DFT results

When ordered Hg<sub>0.5</sub>Zn<sub>0.5</sub>S (010) (space group Cm) (film thickness 7.9 Å) is calculated with MACE-MPA-0 (machine-learned potential), the surface energy is 0.2 J/m².

When ordered GaAs<sub>0.5</sub>Sb<sub>0.5</sub> (110) (space group I-42d) (film thickness 8.4 Å) is calculated with PBEsol, the surface energy is 0.6 J/m².

We ran PET-OMAD-S (machine-learned potential) on the (100) surface of K2PtAs2 (space group Cmcm) (6.3 Å film) and found that its surface energy is 0.2 J/m².

When PtRu<sub>4</sub> (10-10) (space group P6<sub>3</sub>/mmc) (film thickness 9.4 Å) is calculated with LDA (remark: doubtful: it includes the strain energy of another functional's geometry), the surface energy is 3.4 J/m².

When In<sub>3</sub>Mg<sub>2</sub>Pd<sub>2</sub> (100) (space group C2/m) (film thickness 9.1 Å) is calculated with r2SCAN, the surface energy is 0.9 J/m².

When AuCuF<sub>6</sub> (11-20) (space group R-3) (film thickness 10.6 Å) is calculated with r2SCAN, the surface energy is 0.5 J/m².

When CsCl-type AgLa (110) (space group Pm-3m) (film thickness 8.0 Å) is calculated with r2SCAN+SOC, the surface energy is 0.8 J/m².

When BaIn<sub>3</sub>Zn (100) (space group I4mm) (film thickness 7.1 Å) is calculated with r2SCAN, the surface energy is 0.7 J/m².

When Li<sub>2</sub>MgO<sub>4</sub>Ti (100) (space group I-4m2) (film thickness 8.1 Å) is calculated with WC (remark: doubtful: it includes the strain energy of another functional's geometry), the surface energy is 0.8 J/m².

When C<sub>4</sub>Nb<sub>3</sub>W (11-20) (space group R-3m) (film thickness 6.3 Å) is calculated with PBEsol, the surface energy is 3.2 J/m².

We ran WC on the (010) surface of Ca2Fe2Ge2N (space group C2/m) (5.9 Å film) (remark: doubtful: it includes the strain energy of another functional's geometry) and found that its surface energy is 1.8 J/m².

When In<sub>2</sub>PtSc (100) (space group I4/mmm) (film thickness 11.2 Å) is calculated with HSE06 (remark: doubtful: it includes the strain energy of another functional's geometry), the surface energy is 1.0 J/m².

We ran r2SCAN on the (11-20) surface of Ru2RhCoAl4 (space group R3m) (6.2 Å film) (remark: doubtful: it includes the strain energy of another functional's geometry) and found that its surface energy is 2.5 J/m².

When AgLaSeTe (11-20) (space group R-3m) (film thickness 4.7 Å) is calculated with HISS (remark: doubtful: it includes the strain energy of another functional's geometry), the surface energy is 0.4 J/m².

We ran r2SCAN+SOC on face-centered cubic platinum (110) (film thickness 9.7 Å) and found that its surface energy is 2.1 J/m². Measurements on Pt (Fm-3m) find a mean surface energy of 2.28 J/m² (polycrystal).

When HfIn<sub>3</sub>Sc<sub>2</sub> (110) (space group P4/mmm) (film thickness 6.7 Å) is calculated with HSE12s (remark: doubtful: it includes the strain energy of another functional's geometry), the surface energy is 1.1 J/m².